DFT results

compound & case & functional & remark & log10 of the net turnover frequency in s⁻¹ at 250 °C, neglecting competing reactions & log10 of the net turnover frequency in s⁻¹ at 400 °C, neglecting competing reactions & log10 of the net turnover frequency in s⁻¹ at 550 °C, neglecting competing reactions \\
\hline
amorphous SiO2 with 4.1 OH per 100 Å² of surface & reaction [C2H3O2]* + MoF6 → F* + [C2H3O2]MoF5 at a full inhibitor layer of acetic acid (bound by AcOH + OH* → C2H3O2* + H2O; 3.4 per nm²), less one molecule per cell,, lateral cell area 1.45 nm², under 10 Pa of gas & transition-state theory on HSE06-D3(BJ)//r2SCAN+rVV10 & not checked against measurements; from a constrained structure, not a true saddle; one patch of a glass that a learned potential made; the slab has a lower form; with estimated vibrations & -7.2 & -5.6 & -4.5 \\